First-principles data

Within LAK on r2SCAN geometries, an O atom (bonded to 1 In, 2 Ga and 1 Zn; 3.01 Å from the defect) at an O vacancy holding two H (charge 0; as two H on metals; the missing O was bonded to 1 In and 2 Ga; nearest metals Ga at 2.0 Å, Ga at 2.0 Å, In at 2.4 Å, Zn at 2.9 Å and Zn at 3.0 Å) in amorphous form of InGaZnO4 (remark: such values missed their lab check; a learned potential made the glass) is found to have a ¹⁷O QCC (C_Q) of 3.64 MHz. Within r2SCAN, an O atom (bonded to 3 Ga; 2.71 Å from the defect) at interstitial H (charge +1; as a hydroxyl; nearest metals Ga at 2.4 Å, Zn at 2.5 Å, Ga at 2.9 Å, In at 3.0 Å and In at 3.0 Å) in amorphous In-Ga-Zn oxide (In:Ga:Zn = 1:3:2) (remark: such values missed their lab check; a learned potential made the glass) is found to have a ¹⁷O QCC (C_Q) of 6.06 MHz and a quadrupole asymmetry parameter η of 0.22.